Computed values

[LDA] C11H24Cl6In2Te2 in P-1: effective mass of electrons = 1.53 mₑ
[vdW-DF-C09] Ag5Se2Cl in C2/m, +2.4% (001) biaxial strain: effective mass of electrons = 0.20 mₑ
[PBEsol] Ta3W13 in Amm2, at 2.5 GPa: electronic DOS in a window of about ±0.4 eV centered on the Fermi energy = 0.407 states/eV per atom
[rVV10] Sn2Te3 in R-3m, +3% (0001) biaxial strain: atomic volume = 34.1 Å3/atom
[rev-vdW-DF2] PdGa2F8 in C2/m, at 2 GPa: atomic volume = 11.6 Å3/atom
[PET-MAD-S 1.6 (machine-learned potential)] Sr2LiCuP2 in Pmm2: atomic volume = 21.6 Å3/atom
[r2SCAN+rVV10] Rh7Ag in Fm-3m, +2.4% equibiaxial strain in (001), other strain components zero: computed VBM–CBM gap = 0.00 eV
[r²SCAN] Fe2IrRh3Pt3 in Cm, +0.5% biaxial strain in the (010) plane (remark: not the ground state): net spin moment = 0.93 μB/atom
[r2SCAN+D3(BJ)] ordered Mo0.25W0.75S1.75Se0.25 in P3m1: crystal density = 7.214 g/cm³, average nearest-neighbor distance = 2.415 Å, length of lattice vector a = 3.185 Å, c-axis length = 24.92 Å, Mo-site bond length averaged over the 6 nearest neighbours = 2.404 Å
[PBEsol] SrAu2SnSe4 in I222, at 2 GPa: atomic volume = 25.5 Å3/atom
[HSE06] Tl2RbAsF6 in Fm-3m: atomic volume = 20.6 Å3/atom
[vdW-DF-cx] MnAuZn6 in P4/mmm, spin polarization neglected (remark: doubtful: it includes the strain energy of another functional's geometry): ΔE vs. FM start = 633.0 meV per Mn atom
[SCAN] WRhCoCu in F-43m, same cell size and shape as NbRhCoCu: electronic DOS in a window of about ±0.2 eV centered on the Fermi energy = 0.577 states/eV per atom, Fermi velocity averaged over the Fermi surface = 2.592 10⁵ m/s, spin polarisation in the vicinity of the Fermi level = 70.22 %, maximum local spin moment = 1.436 μ_B
[PBEsol] Pt6GeSi2 in Fmmm, +0.8% (001) biaxial strain: computed VBM–CBM gap = 0.00 eV
[HSE06] CaIn2PbCl6 in R3: effective mass of electrons = 1.25 mₑ
[HSE06] TiSn2Pt2Se10 in P3m1, +2.4% strain applied along the [1-100] axis: computed VBM–CBM gap = 0.00 eV